wurtzite CdSe (space group P63mc), +2.25% shear strain between [11-20] and [1-100] by LDA -> energy difference ΔE with respect to the unstrained lattice 0.662 meV atom⁻¹, shearing stress (τ) 0.347 GPa
WMoS₃Se (space group Cm), +0.75% (100) biaxial strain by SevenNet-0+D3(BJ) (machine-learned potential) -> energy difference ΔE with respect to the unstrained lattice 1.593 meV atom⁻¹, average in-plane normal stress (+ tensile, − compressive) 1.885 GPa
delta-MoN (space group P63mc), -3% biaxial strain in the (0001) plane by PET-MAD-S 1.6 (machine-learned potential) -> energy difference ΔE with respect to the unstrained lattice 26.44 meV atom⁻¹, average in-plane normal stress (+ tensile, − compressive) -15.37 GPa
CuAu-ordered GaSb₀.₅As₀.₅ (space group P-4m2), +0.5% (001) biaxial strain by PBE -> energy difference ΔE with respect to the unstrained lattice 0.291 meV atom⁻¹, average in-plane normal stress (+ tensile, − compressive) 0.436 GPa